- pristine (-111) facet of m-ZrO₂, surface Zr atom (bonded to 6 O, and to O of the adsorbate; 0.9 Å below the adsorbate-free surface's top heavy atom; one of 2 alike) beside intact adsorbed CoCp(CO)2, coverage 0.75 per nm²: r2SCAN on r2SCAN+rVV10 geometries (remark: less sure, as electrons probably drifted into a level that the hole pulls down) final-state Bader charge of Zr, including the core-hole charge 2.66 e